DFT results

[PBEsol on rescaled r2SCAN geometries] Al3Hf [I4/mmm], free-standing 1.88 nm thick (101) film, D022 structure, 21 atomic layers, both faces Al-terminated and cut 0.90 Å above the next Al layer (remark: not checked against measurements; partly reconstructed from the ideal cut): excess energy with respect to bulk at 0 K with metallic aluminum as the reference for surplus atoms = 0.180 eV per atom, E_excess/A_nominal at 0 K (surplus atoms vs. metallic Al) = 1.60 J/m2
[RPBE on rescaled r2SCAN geometries] Ta2Si [I4/mcm], free-standing 1.6 nm thick (110) film, 15 atomic layers, both faces Ta-terminated and cut 0.75 Å above the next Si layer (remark: not checked against measurements): excess energy with respect to bulk at 0 K with diamond-cubic silicon as the reference for surplus atoms = 0.227 eV per atom, excess energy per unit nominal surface area at 0 K with diamond-structure silicon as the reference for surplus atoms = 1.78 J/m2
[RPBE on rescaled r2SCAN geometries] Ni₂Al₃ [P3̄m1], freestanding (112̄0) thin film (t = 1.4 nm), 7 atomic layers (remark: not checked against measurements): E − E_bulk per atom at 0 K = 0.190 eV per atom, energy relative to bulk, normalised to the nominal surface area (T = 0 K) = 1.53 J/m2
[r²SCAN] Nb (columbium) [Im3̄m], freestanding nanowire (growth direction [100], diameter 2.05 nm), 60 atoms per repeat (remark: not checked against measurements): E − E_bulk per atom at 0 K = 0.522 eV per atom, energy relative to bulk, normalised to the nominal surface area (T = 0 K) = 2.35 J/m2
[PBEsol on rescaled r2SCAN geometries] ScAl [Pm3̄m], freestanding (110) thin film (t = 2.39 nm), 10 atomic layers (remark: not checked against measurements): E − E_bulk per atom at 0 K = 0.143 eV per atom, energy relative to bulk, normalised to the nominal surface area (T = 0 K) = 1.45 J/m2
[r²SCAN] RhSi [Pnma], free-standing 0.77 nm thick (010) film, 5 atomic layers (remark: not checked against measurements; magnetic here, unlike the bulk, perhaps spuriously): E − E_bulk per atom at 0 K = 0.417 eV per atom, energy relative to bulk, normalised to the nominal surface area (T = 0 K) = 1.89 J/m2
[r²SCAN] NbSi2 [P6222], free-standing 1.18 nm diameter [2-1-10] nanowire, 36 atoms per repeat, as Nb12Si24 (remark: not checked against measurements; partly reconstructed from the ideal cut; magnetic here, unlike the bulk, perhaps spuriously): E − E_bulk per atom at 0 K = 0.714 eV per atom, energy relative to bulk, normalised to the nominal surface area (T = 0 K) = 2.31 J/m2
[PBEsol on rescaled r2SCAN geometries] Pt2Al3 [P-3m1], free-standing 0.85 nm thick (01-12) film, 12 atomic layers (remark: not checked against measurements): E − E_bulk per atom at 0 K = 0.397 eV per atom, energy relative to bulk, normalised to the nominal surface area (T = 0 K) = 1.69 J/m2
[RPBE on rescaled r2SCAN geometries] W2N [I41/amd], free-standing 0.21 nm thick (100) film, 1 atomic layer (remark: not checked against measurements): E − E_bulk per atom at 0 K = 1.635 eV per atom, energy relative to bulk, normalised to the nominal surface area (T = 0 K) = 2.29 J/m2
[PBEsol on rescaled r2SCAN geometries] OsAl [Pm3̄m], freestanding (111) thin film (t = 1.82 nm), 21 atomic layers, both faces Al-terminated (remark: not checked against measurements): excess energy with respect to bulk at 0 K with metallic aluminum as the reference for surplus atoms = 0.210 eV per atom, E_excess/A_nominal at 0 K (surplus atoms vs. metallic Al) = 2.27 J/m2